DFT results

formula	space group	system	method	surface energy per unit area [J/m2]
HoErOs4	P63mc	(10-13) surface	r2SCAN+rVV10	2.70
MnRu3	P63/mmc	(10-10) surface	DFT-r2SCAN	2.69
wurtzite-derived beryllium silicon nitride(120) slab	-	-	DFT-r2SCAN	2.50
VMnCo3Si	R3m	(20-25) surface	DFT-r2SCAN	2.43
Na4Mg2Al20O33F2(0001) slab	R-3m	-	DFT-r2SCAN	0.28
Sc2TeSe2(010) slab	Immm	-	r2SCAN+rVV10	0.48
CaZn2Sb2(10-12) slab	P-3m1	-	DFT-r2SCAN	0.48
Sc2ZrMoN4(111) slab	Pmmn	-	DFT-r2SCAN	2.43